Computed values

Within HSE06, an ultrathin sheet of MoO$_3$ (in-plane strain: +0.75%, biaxial) is found to have a calculated VBM–CBM gap of 3.01 eV.